LAK on r2SCAN geometries gives an In atom (bonded to 4 O and 1 H; to 5 O without the defect; 2.09 Å from the defect) at an O vacancy holding one H (charge +1; as H on metal; the missing O was bonded to 2 In and 2 Zn; nearest metals Zn at 2.0 Å, In at 2.1 Å, In at 2.1 Å, Ga at 3.7 Å and Ga at 3.7 Å) in In-Ga-Zn oxide (amorphous, 5:1:6 metal atomic ratio) (remark: such values missed their lab check, which had only other elements; a learned potential made the glass; includes a lasting rearrangement of the glass) a QCC C_Q for In-115 of -168 MHz.
LAK on r2SCAN geometries predicts that an In atom (neighbours O at 2.10, 2.10, 2.22, 2.34 and 2.43 Å; H at 1.82 Å; nearest metal In at 3.23 Å; 1.82 Å from the defect) at interstitial H (charge -1; as H on metal; nearest metals In at 1.8 Å, In at 1.9 Å, Ga at 2.8 Å, In at 3.1 Å and In at 3.4 Å) in a-In-Ga-O (cation ratio In:Ga = 3:1) (remark: such values missed their lab check, which had only other elements; a learned potential made the glass; usually not the lowest form at this charge) has a QCC C_Q for In-115 of -281 MHz and a η (EFG) of 0.81.
r2SCAN with semicore states predicts that an In atom (bonded to 6 O at 2.11 to 2.40 Å) in a-In-Zn-O (cation ratio In:Zn = 1:2) (sample 4, generated by quenching, no defect introduced) (remark: such values missed their lab check, which had only other elements; a learned potential made the glass) has a QCC C_Q for In-115 of -199 MHz.
HSE06 on r2SCAN geometries gives an In atom (bonded to 6 O; 3.99 Å from the defect) at interstitial H (charge -1; as H on metal; nearest metals In at 1.8 Å, In at 1.9 Å, In at 3.0 Å, In at 3.5 Å and Zn at 3.6 Å) in a-In-Zn-O (cation ratio In:Zn = 5:1) (remark: such values missed their lab check, which had only other elements; a learned potential made the glass; usually not the lowest form at this charge) a QCC C_Q for In-115 of 181 MHz.
HSE06 on r2SCAN geometries predicts that an In atom (bonded to 6 O; 2.71 Å from the defect) at interstitial H (charge +1; as a hydroxyl; nearest metals In at 2.5 Å, In at 2.6 Å, Ga at 2.6 Å, Zn at 2.7 Å and In at 2.7 Å) in In-Ga-Zn oxide (amorphous, 2:1:3 metal atomic ratio) (remark: such values missed their lab check, which had only other elements; a learned potential made the glass) has a QCC C_Q for In-115 of 219 MHz.
HSE06 on r2SCAN geometries gives an In atom (bonded to 5 O and 1 H; to 6 O without the defect; 1.92 Å from the defect) at an O vacancy with one H 3.8 Å away (charge -1; as H on metal; the missing O was bonded to 3 In; the metals nearest to the vacant site are In at 1.8 Å, In at 1.9 Å, In at 2.2 Å, In at 3.5 Å and In at 3.5 Å) in amorphous In2O3 (remark: such values missed their lab check, which had only other elements; a learned potential made the glass; it may ionize in a larger cell; metals trap two of the electrons, and in HSE06 such forms are almost never as stable as charge +1) a QCC C_Q for In-115 of -149 MHz.
r2SCAN with semicore states gives an In atom (bonded to 6 O at 2.09 to 2.30 Å) in a-In-Zn-O (cation ratio In:Zn = 2:1) (sample 6, generated by quenching, no defect introduced) (remark: such values missed their lab check, which had only other elements; a learned potential made the glass) a QCC C_Q for In-115 of -136 MHz.
r2SCAN predicts that an In atom (neighbours O at 2.02, 2.08, 2.20, 2.24, 2.26 and 2.49 Å; nearest metal Zn at 2.85 Å; 2.74 Å from the defect) at interstitial H (charge +1; as a hydroxyl; nearest metals Zn at 2.4 Å, Zn at 2.4 Å, Zn at 2.6 Å, Zn at 2.6 Å and In at 2.7 Å) in a-In-Zn-O (cation ratio In:Zn = 1:5) (remark: such values missed their lab check, which had only other elements; a learned potential made the glass) has a QCC C_Q for In-115 of -339 MHz and a η (EFG) of 0.79.
LAK on r2SCAN geometries predicts that an In atom (with a share of the trapped electrons; neighbours O at 2.11, 2.16, 2.16 and 2.20 Å; nearest metal Zn at 2.58 Å; 2.67 Å from the defect) at interstitial H (charge -1; as a hydroxyl; nearest metals Ga at 2.5 Å, In at 2.6 Å, In at 2.7 Å, Zn at 2.8 Å and In at 2.8 Å) in In-Ga-Zn oxide (amorphous, 3:1:1 metal atomic ratio) (remark: such values missed their lab check, which had only other elements; a learned potential made the glass; it may ionize in a larger cell; metals trap two of the electrons, and in HSE06 such forms are almost never as stable as charge +1; the sign means little, as η is near 1) has a QCC C_Q for In-115 of -171 MHz and a η (EFG) of 0.98.
LAK on r2SCAN geometries gives an In atom (with a share of the trapped electrons; neighbours O at 2.09, 2.24, 2.32, 2.36 and 2.43 Å; nearest metal Ga at 2.66 Å; 1.85 Å from the defect) at an O vacancy (charge 0; the missing O was bonded to 2 In and 2 Ga; nearest metals Ga at 1.6 Å, In at 1.8 Å, In at 2.5 Å, Ga at 2.8 Å and Zn at 2.9 Å) in amorphous In-Ga-Zn oxide (In:Ga:Zn = 2:3:1) (remark: such values missed their lab check, which had only other elements; a learned potential made the glass) a QCC C_Q for In-115 of -325 MHz and a η (EFG) of 0.49.
r2SCAN with semicore states predicts that an In atom (bonded to 6 O at 2.09 to 2.31 Å) in a-In-Ga-O (cation ratio In:Ga = 2:1) (sample 3, generated by quenching, no defect introduced) (remark: such values missed their lab check, which had only other elements; a learned potential made the glass) has a QCC C_Q for In-115 of -136 MHz.
LAK on r2SCAN geometries predicts that an In atom (bonded to 4 O and 1 H; to 6 O without the defect; 2.22 Å from the defect) at an O vacancy holding two H (charge 0; as two H on metals; the missing O was bonded to 4 In; nearest metals In at 2.1 Å, In at 2.2 Å, In at 2.3 Å, In at 2.4 Å and Ga at 3.2 Å) in amorphous In-Ga-Zn oxide (In:Ga:Zn = 4:1:1) (remark: such values missed their lab check, which had only other elements; a learned potential made the glass) has a QCC C_Q for In-115 of -238 MHz.
r2SCAN with semicore states gives an In atom (bonded to 6 O at 2.12 to 2.36 Å) in amorphous In-Zn oxide (In:Zn = 1:1) (defect-free, quenched sample 6) (remark: such values missed their lab check, which had only other elements; a learned potential made the glass) a QCC C_Q for In-115 of 198 MHz.
HSE06 on r2SCAN geometries gives an In atom (bonded to 5 O; to 6 O without the defect; 1.96 Å from the defect) at an O vacancy with one H 2.9 Å away (charge -1; as H on metal; the missing O was bonded to 3 In; the metals nearest to the vacant site are In at 1.9 Å, In at 1.9 Å, In at 2.0 Å, Zn at 2.9 Å and Ga at 3.5 Å) in amorphous InGaZnO4 cooled from the melt at 3 K/ps (remark: such values missed their lab check, which had only other elements; a learned potential made the glass; metals trap two of the electrons, and in HSE06 such forms are almost never as stable as charge +1; includes a lasting rearrangement of the glass) a QCC C_Q for In-115 of -154 MHz.
r2SCAN predicts that an In atom (bonded to 6 O; to 5 O without the defect; 2.03 Å from the defect) at an O vacancy (charge +2; the missing O was bonded to 4 In; nearest metals In at 2.0 Å, In at 2.2 Å, In at 2.3 Å, In at 2.3 Å and Ga at 3.4 Å) in In-Ga-Zn oxide (amorphous, 10:1:1 metal atomic ratio) (remark: such values missed their lab check, which had only other elements; a learned potential made the glass) has a QCC C_Q for In-115 of -116 MHz and a η (EFG) of 0.48.
LAK on r2SCAN geometries gives an In atom (bonded to 6 O at 2.12 to 2.30 Å) in a-In-Ga-O (cation ratio In:Ga = 1:5) (sample 8, generated by quenching, no defect introduced) (remark: such values missed their lab check, which had only other elements; a learned potential made the glass; the sign means little, as η is near 1) a QCC C_Q for In-115 of 188 MHz.
r2SCAN predicts that an In atom (with a share of the trapped electrons; neighbours O at 2.11, 2.12, 2.17 and 2.20 Å; nearest metal Zn at 2.60 Å; 2.17 Å from the defect) at an O vacancy with one H 3.7 Å away (charge -1; as H on metal; the missing O was bonded to 1 In, 1 Ga and 2 Zn; the metals nearest to the vacant site are Zn at 1.6 Å, In at 2.0 Å, In at 2.2 Å, Zn at 2.3 Å and Ga at 3.0 Å) in amorphous In-Ga-Zn oxide (In:Ga:Zn = 4:2:3) (remark: such values missed their lab check, which had only other elements; a learned potential made the glass; it may ionize in a larger cell; metals trap two of the electrons, and in HSE06 such forms are almost never as stable as charge +1) has a QCC C_Q for In-115 of -187 MHz and a η (EFG) of 0.26.
r2SCAN gives an In atom (bonded to 6 O; 3.77 Å from the defect) at interstitial H (charge +1; as a hydroxyl; nearest metals Ga at 2.4 Å, In at 2.6 Å, Ga at 2.7 Å, Ga at 2.7 Å and In at 3.2 Å) in In-Ga-Zn oxide (amorphous, 3:2:1 metal atomic ratio) (remark: such values missed their lab check, which had only other elements; a learned potential made the glass) a QCC C_Q for In-115 of -261 MHz and a η (EFG) of 0.59.